- AlBP2 [P3m1], +1% strain applied along the [11-20] axis: PBEsol on HSE06 bands+SOC (remark: doubtful) electron mobility at 300 K (across the stress, on average) 733.5 cm²/(V s)